Calculations on the neutral magnesium vacancy (next to 9 Mg and 3 Ni) in intermetallic Mg<sub>5</sub>Ni (P-62m, hexagonal) (36-atom cell, Ni-rich) with DFT-PBEsol yield a formation energy of 1.1 eV.
With DFT-HSE06, we obtain for a neutral H interstitial in Ca6AuAg (I4/mmm) (32-atom cell, from the pure elements) (remark: doubtful: it includes the strain energy of another functional's geometry) a formation energy of -0.7 eV.
With DFT-r2SCAN, we obtain for a neutral tellurium antisite on the rhodium site (4-fold site) in Rh<sub>2</sub>Te (rhodium telluride) (P31m, trigonal) (27-atom cell, Rh-rich) (remark: doubtful: a label or description may not fit the structure that was computed) a formation energy of 2.6 eV.
Calculations on the neutral platinum vacancy (site 2 of 4) in intermetallic Hf<sub>2</sub>TaPt<sub>9</sub> (P4/mmm, tetragonal) (24-atom cell, from the pure elements) with DFT-HSE06 (remark: doubtful: it includes the strain energy of another functional's geometry) yield a formation energy of 2.2 eV.
Calculations on a neutral Co-on-Hf antisite in HfZrCoSi2 (C2/m) (30-atom cell, from the pure elements) with DFT-PBEsol yield a formation energy of 2.6 eV.
With DFT-HSE06, we obtain for a neutral Zn vacancy in Zn2In3AlO8 (R-3m) (28-atom cell, from the pure elements) a formation energy of 6.7 eV.
Calculations on the neutral silicon vacancy (4-fold site) in a sheet of Si<sub>2</sub>Te<sub>3</sub> (silicon telluride) (30-atom cell, Si-rich) with DFT-HSE06 (remark: doubtful: it includes the strain energy of another functional's geometry) yield a formation energy of 0.4 eV.
Calculations on the neutral silicon vacancy (next to 1 C) in C1 Ge1 Si6 (Amm2, orthorhombic) (64-atom cell, from the pure elements) with DFT (LDA) (remark: doubtful: it includes the strain energy of another functional's geometry) yield a formation energy of 2.3 eV.
Calculations on a neutral native mercury interstitial in ordered HgS<sub>0.5</sub>Se<sub>0.5</sub> (I-42d, tetragonal) (32-atom cell, from the pure elements) with DFT-HSE06 (remark: doubtful: it includes the strain energy of another functional's geometry) yield a formation energy of 2.0 eV.
With PBEsol+D3(BJ), we obtain for the neutral cadmium vacancy in ordered Mg<sub>0.5</sub>Cd<sub>0.5</sub>S (P-4m2, tetragonal) (32-atom cell, from the pure elements) (remark: doubtful: it includes the strain energy of another functional's geometry) a formation energy of 4.7 eV.
Calculations on the neutral palladium vacancy in intermetallic Ca<sub>2</sub>Pd<sub>3</sub>Ag (R-3m, rhombohedral) (24-atom cell, from the pure elements) with vdW-DF2 (remark: doubtful: it includes the strain energy of another functional's geometry) yield a formation energy of 1.3 eV.
With r²SCAN+D4, we obtain for the neutral lithium vacancy (4-fold site) in ordered LiCdP<sub>0.5</sub>Sb<sub>0.5</sub> (R3m, rhombohedral) (24-atom cell, from the pure elements) (remark: doubtful: it includes the strain energy of another functional's geometry) a formation energy of 1.5 eV.
With DFT-PBEsol, we obtain for a neutral hydrogen interstitial in UBiTe (uranium bismuth telluride) (P4/nmm, tetragonal) (24-atom cell, from the pure elements) a formation energy of 0.2 eV.
Calculations on a neutral native iridium interstitial in Sr<sub>2</sub>IrGe (strontium iridium germanide) (Amm2, orthorhombic) (32-atom cell, from the pure elements) with MACE-MPA-0 (machine-learned potential) yield a formation energy of 1.0 eV.
Calculations on the neutral germanium vacancy in LaPdZnGe<sub>2</sub> (lanthanum palladium zinc germanide) (I-4m2, tetragonal) (25-atom cell, from the pure elements) with r²SCAN+SOC (remark: doubtful: it includes the strain energy of another functional's geometry) yield a formation energy of 1.7 eV.
With PET-OMat-S (machine-learned potential), we obtain for a neutral native gallium interstitial in ordered In<sub>0.125</sub>Ga<sub>0.625</sub>Al<sub>0.25</sub>Sb (P1, triclinic) (32-atom cell, from the pure elements) a formation energy of 0.9 eV.